First-principles data

amorphous In-Ga-Zn oxide (In:Ga:Zn = 2:1:3), O atom (bonded to 1 Ga and 2 Zn; 1.62 Å from the defect) at interstitial H (charge +1; as a hydroxyl; nearest metals Ga at 2.2 Å, Zn at 2.4 Å, Zn at 2.6 Å, Ga at 2.9 Å and In at 2.9 Å) by LAK on r2SCAN geometries (remark: such values missed their lab check; a learned potential made the glass; the sign means little, as η is near 1) -> C_Q(¹⁷O) -3.08 MHz
non-crystalline Ga-Zn oxide of metal composition Ga:Zn = 1:1, O atom (bonded to 2 Ga and 2 Zn; 3.98 Å from the defect) at an O vacancy holding two H (charge +2; as one H on metal and a hydroxyl; the missing O was bonded to 2 Ga and 1 Zn; nearest metals Ga at 1.5 Å, Zn at 2.4 Å, Ga at 2.5 Å, Zn at 3.1 Å and Zn at 3.3 Å) by DFT (r2SCAN) (remark: such values missed their lab check; a learned potential made the glass; the sign means little, as η is near 1) -> C_Q(¹⁷O) 2.05 MHz, quadrupolar asymmetry 0.98
amorphous In-Ga-Zn oxide (In:Ga:Zn = 5:1:3), O atom (bonded to 2 In and 1 Zn; 2.95 Å from the defect) at an O vacancy (charge +2; the missing O was bonded to 1 In and 3 Zn; nearest metals Zn at 2.2 Å, In at 2.2 Å, Zn at 2.3 Å, Zn at 2.3 Å and In at 2.8 Å) by HSE06 on r2SCAN geometries (remark: such values missed their lab check; a learned potential made the glass) -> C_Q(¹⁷O) 4.66 MHz
non-crystalline In-Ga oxide of metal composition In:Ga = 1:5, O atom (bonded to 3 Ga at 1.84 to 1.88 Å), quenched, defect-free, sample ID 5 by HSE06 on r2SCAN geometries (remark: such values missed their lab check; a learned potential made the glass) -> C_Q(¹⁷O) 4.86 MHz
non-crystalline In-Ga oxide of metal composition In:Ga = 3:1, O atom (neighbours Ga at 1.88 Å (which has 6 O), In at 2.20 Å (5 O), In at 2.25 Å (6 O), In at 2.26 Å (6 O); 2.52 Å from the defect) at interstitial H (charge -1; as H on metal; nearest metals In at 1.8 Å, In at 1.9 Å, In at 3.0 Å, In at 3.1 Å and In at 3.1 Å) by DFT (r2SCAN) (remark: such values missed their lab check; a learned potential made the glass; usually not the lowest form at this charge) -> C_Q(¹⁷O) -3.04 MHz, quadrupolar asymmetry 0.67
non-crystalline Ga-Zn oxide of metal composition Ga:Zn = 5:1, O atom (bonded to 3 Ga; 3.19 Å from the defect) at interstitial H (charge -1; as a hydroxyl; nearest metals Ga at 2.4 Å, Ga at 2.5 Å, Ga at 2.9 Å, Ga at 3.0 Å and Ga at 3.2 Å) by DFT (r2SCAN) (remark: such values missed their lab check; a learned potential made the glass; metals trap two of the electrons; includes a lasting rearrangement of the glass; the sign means little, as η is near 1) -> C_Q(¹⁷O) 4.42 MHz, quadrupolar asymmetry 0.93
non-crystalline Ga-Zn oxide of metal composition Ga:Zn = 1:5, O atom (bonded to 5 Zn; 3.33 Å from the defect) at interstitial H (charge +1; as a hydroxyl; nearest metals Zn at 2.4 Å, Zn at 2.5 Å, Zn at 2.5 Å, Zn at 2.6 Å and Zn at 2.6 Å) by HSE06 on r2SCAN geometries (remark: such values missed their lab check; a learned potential made the glass) -> C_Q(¹⁷O) 3.69 MHz
amorphous Ga-Zn oxide (Ga:Zn = 1:2), O atom (bonded to 1 Ga and 3 Zn; 3.24 Å from the defect) at an O vacancy holding one H (charge +1; as H on metal; the missing O was bonded to 1 Ga and 3 Zn; nearest metals Ga at 1.8 Å, Zn at 2.3 Å, Zn at 2.4 Å, Zn at 2.5 Å and Zn at 3.6 Å) by LAK on r2SCAN geometries (remark: such values missed their lab check; a learned potential made the glass) -> C_Q(¹⁷O) 2.64 MHz
non-crystalline In-Zn oxide of metal composition In:Zn = 1:3, O atom (bonded to 4 Zn; 2.88 Å from the defect) at interstitial H (charge -1; as a hydroxyl; nearest metals Zn at 2.3 Å, Zn at 2.5 Å, Zn at 2.7 Å, In at 2.7 Å and In at 2.7 Å) by DFT (r2SCAN) (remark: such values missed their lab check; a learned potential made the glass; it may ionize in a larger cell; metals trap two of the electrons, and in HSE06 such forms are almost never as stable as charge +1) -> C_Q(¹⁷O) 2.52 MHz, quadrupolar asymmetry 0.43
amorphous indium gallium zinc oxide with an atomic ratio of In:Ga:Zn = 1:4:1, O atom (bonded to 1 In and 2 Ga; 1.91 Å from the defect) at interstitial H (charge -1; as a hydroxyl; nearest metals Ga at 2.5 Å, Ga at 2.6 Å, In at 2.8 Å, Ga at 2.8 Å and Ga at 3.6 Å) by HSE06 on r2SCAN geometries (remark: such values missed their lab check; a learned potential made the glass; metals trap two of the electrons, and in HSE06 such forms are almost never as stable as charge +1; the sign means little, as η is near 1) -> C_Q(¹⁷O) 4.17 MHz
non-crystalline In-Ga oxide of metal composition In:Ga = 1:1, O atom (bonded to 2 In and 2 Ga; 2.96 Å from the defect) at interstitial H (charge -1; as H on metal; nearest metals In at 1.8 Å, In at 2.2 Å, In at 2.5 Å, Ga at 3.0 Å and Ga at 3.2 Å) by LAK on r2SCAN geometries (remark: such values missed their lab check; a learned potential made the glass; usually not the lowest form at this charge) -> C_Q(¹⁷O) 2.79 MHz
amorphous indium gallium zinc oxide with an atomic ratio of In:Ga:Zn = 5:1:6, O atom (bonded to 2 In and 2 Zn; 3.77 Å from the defect) at interstitial H (charge -1; as a hydroxyl; nearest metals Zn at 2.3 Å, Zn at 2.4 Å, Zn at 2.5 Å, In at 2.9 Å and Zn at 2.9 Å) by HSE06 on r2SCAN geometries (remark: such values missed their lab check; a learned potential made the glass; it may ionize in a larger cell; metals trap two of the electrons, and in HSE06 such forms are almost never as stable as charge +1; includes a lasting rearrangement of the glass) -> C_Q(¹⁷O) 3.98 MHz
non-crystalline In-Ga oxide of metal composition In:Ga = 1:2, O atom (bonded to 1 In and 2 Ga; 3.74 Å from the defect) at interstitial H (charge -1; as H on metal; nearest metals Ga at 1.7 Å, In at 1.9 Å, In at 2.4 Å, Ga at 2.9 Å and Ga at 3.4 Å) by DFT (r2SCAN) (remark: such values missed their lab check; a learned potential made the glass; usually not the lowest form at this charge) -> C_Q(¹⁷O) -4.78 MHz, quadrupolar asymmetry 0.67
amorphous Ga2O3, O atom (bonded to 3 Ga; 2.96 Å from the defect) at an O vacancy holding one H (charge +1; as H on metal; the missing O was bonded to 3 Ga; nearest metals Ga at 1.7 Å, Ga at 1.9 Å, Ga at 2.3 Å, Ga at 3.0 Å and Ga at 3.7 Å) by HSE06 on r2SCAN geometries (remark: such values missed their lab check; a learned potential made the glass) -> C_Q(¹⁷O) 6.53 MHz
non-crystalline In-Zn oxide of metal composition In:Zn = 5:1, O atom (bonded to 3 In and 1 Zn; 3.42 Å from the defect) at interstitial H (charge +1; as a hydroxyl; nearest metals Zn at 2.4 Å, In at 2.6 Å, In at 2.7 Å, In at 2.8 Å and Zn at 2.8 Å) by DFT (r2SCAN) (remark: such values missed their lab check; a learned potential made the glass) -> C_Q(¹⁷O) -0.84 MHz, quadrupolar asymmetry 0.60
low-density amorphous InGaZnO4 (4.75 g/cm³), O atom (bonded to 1 In and 2 Ga; 2.58 Å from the defect) at an O vacancy holding two H (charge 0; as two H on metals; the missing O was bonded to 2 In, 1 Ga and 1 Zn; nearest metals In at 2.0 Å, Ga at 2.3 Å, Zn at 2.6 Å, In at 2.6 Å and Zn at 3.5 Å) by DFT (r2SCAN) (remark: such values missed their lab check; a learned potential made the glass; includes a lasting rearrangement of the glass) -> C_Q(¹⁷O) -5.55 MHz, quadrupolar asymmetry 0.74